Computed values

| compound | system | theory | remark | result |
|---|---|---|---|---|
| hexagonal Pd2Si(10-10)/rhombohedral BaNiF6(11-20) junction | - | r2SCAN+rVV10 | this method failed a lab check: work of separation | interfacial work of separation 1.47 J/m² |
| orthorhombic antiperovskite Ba3GeO(010)/tetragonal Tb2O2Te(102) heterostructure | - | r2SCAN+rVV10 with HSE06 band edges | 4f levels left out | hole barrier from Ba3GeO into Tb2O2Te 1.41 eV; electron barrier from Tb2O2Te into Ba3GeO 0.23 eV |
| ZnSe(110) contacted by Nb | - | r²SCAN | - | specific interfacial energy -0.06 J/m² |
| Pt(001) contact on GaN(0001) with N replaced by P at the interface | sheet concentration of 1.42×10¹⁴ atoms/cm² | r²SCAN | a lone dopant may differ; an idealized interface; this method failed its lab check on Si and Ge | energy at the N site in bulk GaN relative to the main interface site 1.76 eV; energy at the N site in the sixth atomic layer of GaN relative to the main interface site 1.74 eV; E(N site, 4th atomic layer of GaN) − E(main interface site) 1.67 eV; site energy when replacing nitrogen in the second atomic layer of GaN, with the main interface site taken as zero 0.20 eV; energy difference between the N-substitutional interface site and the main interface site (former minus latter) 0.00 eV |
| amorphous Mg1O0.73N0.18 on InAlAs2 | - | r2SCAN with hybrid band edges | a learned potential made the glass; this method failed its lab check | conduction band offset (Mg1O0.73N0.18 relative to InAlAs2) 0.876 eV; valence band offset (barrier for holes) 1.582 eV |
| crystalline WC gate on Al2O3, interfacial oxygen 4.5 nm⁻² | - | r²SCAN | a learned potential made the glass | workfunction of the detached gate metal 6.078 eV |
| Pnma TiSi(110) on Pca21 ZrO2(110) | - | r2SCAN+rVV10 | this method failed a lab check: work of separation | interfacial work of separation 1.96 J/m² |
| F-terminated diamond(110) contacted by NbH2 | - | r²SCAN | - | specific interfacial energy -3.01 J/m² |
| crystalline IrW gate on HfSiO4 | - | r²SCAN | a learned potential made the glass; this method failed its lab check | effective workfunction Φ_eff 4.777 eV |
| rutile RuO2(110) on top of orthorhombic Na2S5(110) | - | r2SCAN+rVV10 with HSE06 band edges | this method failed a lab check: a barrier's change between two metals on one substrate | n-type Schottky barrier 1.94 eV; p-type Schottky barrier 0.84 eV |
| Pb on AlGaSb2(110) | - | r²SCAN | - | specific interfacial energy 0.49 J/m² |
| Sn0.6Ta0.4O2.2–4H-SiC interface | - | r2SCAN with hybrid band edges | a learned potential made the glass; this method failed a lab check: barrier for electrons | conduction band offset (Sn0.6Ta0.4O2.2 relative to 4H-SiC) -0.918 eV |
| TiSi2(010) (Cmcm)/cubic TiCoSb(110) junction | - | r2SCAN+rVV10 | - | shortest nearest-neighbour distance across the interface 2.46 Å; interface dipole 0.30 eV |
| P63/mmc Ho(0001) on F-43m ZrCoBi(110) | - | r2SCAN+rVV10 | this method failed a lab check: work of separation | interfacial work of separation 2.71 J/m² |
| P-3m1 BaMg2Sb2(0001) on C2/c SnNb2O6(100) | - | r2SCAN+rVV10 with HSE06 band edges | - | hole barrier from BaMg2Sb2 into SnNb2O6 1.57 eV; electron barrier from SnNb2O6 into BaMg2Sb2 0.25 eV |
| hexagonal Ta3AlC2(0001) on top of hexagonal WS2(0001) | - | r2SCAN+rVV10 with HSE06 band edges | this method failed a lab check: a barrier's change between two metals on one substrate | n-type Schottky barrier 0.69 eV; p-type Schottky barrier 0.82 eV |